Simulation summary

r2SCAN+rVV10 predicts that orthorhombic TaNbP₂ (Imm2) (Imm2 order with 33% unlike pairs) (remark: doubtful: it includes the strain energy of another functional's geometry) has a ΔE relative to the Imm2 ordered structure (17% unlike pairs) of -0.309 meV atom⁻¹.